## RbFe₂P₂ in I4/mmm, Liᵢ
DFT (r2SCAN) results
remark: may include the filling of a band
binding energy Eb of one inserted Li atom: -0.01 eV
insertion voltage V_ins (one Li atom added): -0.01 V

## SrNb₈O₁₄ in Pbam, Liᵢ
DFT (r2SCAN) results
remark: may include the filling of a band
binding energy Eb of one inserted Li atom: 1.49 eV
insertion voltage V_ins (one Li atom added): 1.49 V

## Li3BS3 in Pnma, interstitial Li
r2SCAN+rVV10 results
binding energy Eb of one inserted Li atom: -0.26 eV
insertion voltage V_ins (one Li atom added): -0.26 V
volume change on inserting one Li atom: -0.9 Å³
Δμ_tot of the cell upon incorporation of a single Li atom: 1 Bohr magnetons

## Gd₂TiO₅ in Pnma, Liᵢ
DFT (r2SCAN) results
remark: may include the filling of a band
binding energy Eb of one inserted Li atom: -0.19 eV
insertion voltage V_ins (one Li atom added): -0.19 V

## TiV2C2 in Immm, interstitial Li
DFT (r2SCAN) results
binding energy Eb of one inserted Li atom: -2.22 eV
insertion voltage V_ins (one Li atom added): -2.22 V
volume change on inserting one Li atom: 7.2 Å³
Δμ_tot of the cell upon incorporation of a single Li atom: 0.00 Bohr magnetons

## Sc₅WRu₆ in Cmmm, Liᵢ
DFT (r2SCAN) results
binding energy Eb of one inserted Li atom: -3.21 eV
insertion voltage V_ins (one Li atom added): -3.21 V
volume change on inserting one Li atom: 12.8 Å³
Δμ_tot of the cell upon incorporation of a single Li atom: 0.00 Bohr magnetons

## Zr₅Al₃N in P6₃/mcm, Liᵢ
DFT (r2SCAN) results
binding energy Eb of one inserted Li atom: -1.93 eV
insertion voltage V_ins (one Li atom added): -1.93 V
volume change on inserting one Li atom: 12.8 Å³
Δμ_tot of the cell upon incorporation of a single Li atom: 0.00 Bohr magnetons

## SiO₂ (silicon(IV) oxide) in I4̄2d, Liᵢ
DFT (r2SCAN) results
remark: may include the filling of a band
binding energy Eb of one inserted Li atom: -1.64 eV
insertion voltage V_ins (one Li atom added): -1.64 V

## Ta₆S in P1̄, Liᵢ
DFT (r2SCAN) results
binding energy Eb of one inserted Li atom: -2.07 eV
insertion voltage V_ins (one Li atom added): -2.07 V
volume change on inserting one Li atom: 9.1 Å³
Δμ_tot of the cell upon incorporation of a single Li atom: 0.00 Bohr magnetons